## a free-standing (111) film of 6 cation layers cut from polar orthorhombic (Pca21) HfO2, polar axis c, 1×2 cell, with 2 × (OH⁻ added on the positive face and H⁺ added on the negative face), doped with 2 Al for Hf and 1 O vacancy per 90 Å² cell, dopants in the outermost cation layer at the polarization's positive face
one-shot HSE06 on r²SCAN+rVV10 orbitals and geometries results
remark: the same calculation in r2SCAN+rVV10 missed its lab check; includes a lasting rearrangement of the host
segregation energy from the film's middle (negative if favorable): -1.401 eV per Al